DFT results

At the PBEsol level, PdNiGa<sub>2</sub>V<sub>12</sub> in #202 shows a volume of 13.0 Å³/atom.